OFR2 gives Li2MgSiSe4 (I-42m, No. 121) an orientationally averaged effective hole mass (harmonic average) of 1.267 m_0.
PBEsol+D3(BJ) gives PbLi2MgS4 (I-42m, No. 121) an orientationally averaged effective hole mass (harmonic average) of 0.578 m_0, a VRH shear modulus G of 13.60 GPa, an E_VRH of 36.76 GPa, a C11 of 55.42 GPa and a C12 of 42.41 GPa.
r²SCAN+D3(BJ) gives C6H6BFO2 (P21/c, No. 14) (remark: doubtful: two programs disagree under rVV10) an orientationally averaged effective hole mass (harmonic average) of 3.699 m_0.
DFT (PBEsol) predicts that Hf2Ni2AlAs (I-42d) (-1% uniaxial strain along [001]) has an orientationally averaged effective hole mass (harmonic average) of 0.482 m_0, an elastic strain energy of 1.072 meV atom⁻¹ and a σ_uniaxial (tensile > 0) of -2.105 GPa.
AM05 predicts that Zn2TlI5 (C2, No. 5) (remark: doubtful) has an orientationally averaged effective hole mass (harmonic average) of 1.240 m_0.
DFT (PBEsol) predicts that Al3In2AsP4 (R3m, No. 160) ((0001) plane strained biaxially by +0.8%) has an orientationally averaged effective hole mass (harmonic average) of 0.251 m_0, an elastic strain energy of 1.410 meV atom⁻¹ and a mean in-plane normal stress in the tension-positive convention of 1.226 GPa.
HSE06+D3 predicts that C9H8ClNO3 (P-1) (at 3 GPa) (remark: doubtful) has an orientationally averaged effective hole mass (harmonic average) of 4.245 m_0.
DFT (PBEsol) gives ZrPb2O2Se2 (I4/mmm, No. 139) an orientationally averaged effective hole mass (harmonic average) of 0.260 m_0.
DFT (r2SCAN) predicts that WRbCsO4 (I-4, No. 82) (remark: doubtful) has an orientationally averaged effective hole mass (harmonic average) of 8.389 m_0.
mTASK gives AgCN (R3m) an orientationally averaged effective hole mass (harmonic average) of 1.870 m_0.
optB88-vdW predicts that 6H-SiC (P63mc) (+0.75% shear strain between [1-100] and [11-20]) has an orientationally averaged effective hole mass (harmonic average) of 0.649 m_0. Experiment gives unstrained SiC (6H, P63mc) a hole mass of 1 m_e.
r²SCAN+D3(BJ) predicts that PN2Cl5 (P1) (remark: doubtful) has an orientationally averaged effective hole mass (harmonic average) of 5.182 m_0.
MGGAC gives M'-YTaO4 (P2/c) (+3.6% shear strain between [010] and [001]) an orientationally averaged effective hole mass (harmonic average) of 1.992 m_0.
MS0 predicts that SnGeSi10 (P3m1, No. 156) has an orientationally averaged effective hole mass (harmonic average) of 0.275 m_0.
DFT (r2SCAN) predicts that ZrPbO3 (Amm2, No. 38) has an orientationally averaged effective hole mass (harmonic average) of 0.611 m_0.
GLLB-SC gives beta-Ge3N4 (P63/m, No. 176) (remark: doubtful) an orientationally averaged effective hole mass (harmonic average) of 7.864 m_0.
DFT (r2SCAN) predicts that anti-Ruddlesden–Popper Ca4As2O (I4/mmm, No. 139) ((100) plane strained biaxially by +1.5%) has an orientationally averaged effective hole mass (harmonic average) of 0.360 m_0, an elastic strain energy of 4.359 meV atom⁻¹ and a mean in-plane normal stress in the tension-positive convention of 2.088 GPa.
HSE06+D3 predicts that C26H8Br2F14N2O4 (P-1, No. 2) (under 0.5 GPa) (remark: doubtful) has an orientationally averaged effective hole mass (harmonic average) of 4.928 m_0.
HSE06+D3 predicts that C7H4Cl2O (P21, No. 4) (remark: doubtful) has an orientationally averaged effective hole mass (harmonic average) of 2.780 m_0.
rev-vdW-DF2 predicts that Mo2S2SeTe (P3m1, No. 156) ((0001) plane strained biaxially by -2%) has an orientationally averaged effective hole mass (harmonic average) of 1.387 m_0, an elastic strain energy of 12.12 meV atom⁻¹ and a mean in-plane normal stress in the tension-positive convention of -4.835 GPa.
DFT (r2SCAN) gives Cd2MgSSe2 (Cmc21, No. 36) an orientationally averaged effective hole mass (harmonic average) of 0.475 m_0.
rVV10 gives CO2 (P42/mnm) (remark: doubtful) an orientationally averaged effective hole mass (harmonic average) of 3.181 m_0.
PBEsol+D3(BJ) predicts that Rb2CsI3Br6 (C2/m, No. 12) (remark: doubtful) has an orientationally averaged effective hole mass (harmonic average) of 1.019 m_0.
EV93 predicts that MgCd2Hg2Se5 (R3m) has an orientationally averaged effective hole mass (harmonic average) of 0.187 m_0.
rev-vdW-DF2 predicts that AlB5N4P2 (P-6m2, No. 187) (remark: doubtful) has an orientationally averaged effective hole mass (harmonic average) of 0.498 m_0.
DFT-LDA predicts that C2H6N4Se2 (P21/c, No. 14) ((001) plane strained biaxially by +0.5%) has an orientationally averaged effective hole mass (harmonic average) of 1.389 m_0.
DFT (PBEsol) gives LiNbO2 (P63/mmc) (-1.2% uniaxial strain along [11-20]) an orientationally averaged effective hole mass (harmonic average) of 0.653 m_0, an elastic strain energy of 1.904 meV atom⁻¹ and a σ_uniaxial (tensile > 0) of -5.075 GPa.
r²SCAN+D3(BJ) predicts that C5H7I2N5 (Pnma, No. 62) has an orientationally averaged effective hole mass (harmonic average) of 3.421 m_0.
DFT (r2SCAN) predicts that CoPbCsH6 (Cm, No. 8) (remark: doubtful) has an orientationally averaged effective hole mass (harmonic average) of 4.558 m_0.
DFT-LDA gives C9H3BCl4F2N2 (P-1) (at 3 GPa) an orientationally averaged effective hole mass (harmonic average) of 1.974 m_0.
DFT (PBEsol) predicts that TiPbZnMgO6 (R3, No. 146) has an orientationally averaged effective hole mass (harmonic average) of 1.937 m_0.
DFT (PBEsol) gives CdZnSSe (R3m) (+3.38% shear strain between [1-100] and [0001]) an orientationally averaged effective hole mass (harmonic average) of 0.276 m_0, an elastic strain energy of 1.468 meV atom⁻¹ and a shear stress σs of 0.591 GPa.